Computed values

Formula, Symmetry, Case, Theory, Work function φ [eV]
rhombohedral LiSnTe₂ (101̄7) surface, No. 166, -, r2SCAN meta-GGA, 4.59
BaAg4Ga2, Cmmm, (111) surface, r2SCAN meta-GGA, 3.51
tetragonal Y₃Pd₁₂Bi (001) surface, No. 123, -, r2SCAN meta-GGA, 4.20
YAl2, I41/amd, (112) surface, r2SCAN meta-GGA, 4.13
ScHf2N3, P-3m1, (10-12) surface, r2SCAN meta-GGA, 1.93
trigonal Zr₂C (dizirconium carbide), No. 164, (0001)-oriented surface, r2SCAN meta-GGA, 3.69
D019 trititanium aluminide (101̄0) surface, -, -, r2SCAN meta-GGA, 3.48
orthorhombic La₃Ni₃Si₇ (010) surface, No. 38, without spin polarization, r2SCAN meta-GGA, 3.74
orthorhombic Cu₃Pb (001) surface, No. 59, -, r2SCAN meta-GGA, 4.14
orthorhombic TaGa₂ (151) surface, No. 63, -, r2SCAN meta-GGA, 4.27
monoclinic Ca₅Au₂ (100) surface, No. 15, -, r2SCAN meta-GGA, 2.68
orthorhombic Mg₈PdPt₂ (110) surface, No. 71, -, r2SCAN meta-GGA, 3.38
trigonal ZrTaN (112̄0) surface, No. 156, -, r2SCAN meta-GGA, 3.23
LuAgSb2, P4/nmm, (112) surface, r2SCAN meta-GGA, 4.60
cubic Y₁₂Co₆Si (111) surface, No. 204, -, r2SCAN meta-GGA, 3.42
rhombohedral BaNi (0001) surface, No. 166, -, r2SCAN+rVV10, 2.78
tetragonal Nb₃Ge₂ (211) surface, No. 127, -, r2SCAN meta-GGA, 4.20
tr6-calcium disilicide (011̄2) surface, -, -, r2SCAN meta-GGA, 3.65
hexagonal Li₂CaPt₃ (112̄1) surface, No. 191, -, r2SCAN meta-GGA, 3.71
monoclinic Fe₅CoAl₆ (121) surface, No. 10, -, r2SCAN meta-GGA, 4.66
ReOs, Pmma, (111) surface, r2SCAN meta-GGA, 5.14
tetragonal Zr₂TaC₃ (001) surface, No. 139, -, r2SCAN meta-GGA, 3.12
hexagonal Ag₂P₃O₉ (101̄0) surface, No. 193, -, r2SCAN meta-GGA, 6.67
TaNb2O6, P42/mnm, (001) surface, DFT (PBEsol), 3.32